Calculated properties

We ran r2SCAN+D4 on AgAuO in No. 67 (+2.4% strain applied along the [100] axis) and found that its hole conductivity effective mass (directional harmonic mean) is 0.352 m_0, its strain energy is 0.851 meV per atom and its tension-positive uniaxial stress is 0.651 GPa.
We ran DFT (LDA) on an isolated sheet of MoSe2 (uniaxial strain of -1.2% in the sheet plane, transverse to the shortest primitive vector) (remark: without LO-TO splitting) and found that its maximum zone-center phonon frequency (no LO-TO splitting) is 360 cm^-1.
We ran DFT-PBEsol on MnZn3 in No. 194 (+1% strain applied along the [1-100] axis) and found that its magnetic moment per atom is 0.73 Bohr magnetons per atom.
We ran DFT-PBE on LaLuAl2O6 in No. 121 (biaxially strained by +2% in the (001) plane) and found that its computed E_gap is 4.10 eV.
When an isolated sheet of GeP is calculated with DFT-r2SCAN, the conduction band minimum below the vacuum level is 3.96 eV.
We ran PET-OMat-S (machine-learned potential) on Ca3VO4 in No. 221 and found that its volume per atom is 13.3 A^3/atom.
When ScGaN2 in No. 166 is calculated with optB88-vdW, the electron band mass is 0.53 m_0.
We ran DFT-PBEsol on Sc2AsPO8 in I-4m2 and found that its hole conductivity effective mass (directional harmonic mean) is 3.052 m_0.
When Ba2AlNbO6 in No. 225 is calculated with r2SCAN+rVV10, the E_form is -3.31 eV/atom.
When Fe2Co2N in P4/mmm (at 7.5 GPa) is calculated with vdW-DF-C09, the electronic DOS in a window of about ±0.2 eV centered on the Fermi energy is 0.951 states/eV per atom, the spin polarization near the Fermi level is -27.12 % and the largest on-site spin moment is 2.224 μB.
We ran DFT-PBE on SrCaTiSnO6 in No. 82 and found that its computed Eg^dir is 2.919 eV.
When zinc-blende SiSn is calculated with DFT-PBEsol, the density is 4.520 g/cc, the mean nearest-neighbour (NN) spacing is 2.597 Å, the unit cell dimension a is 5.997 Å and the average Sn-site bond length (4 nearest neighbors) is 2.597 Å.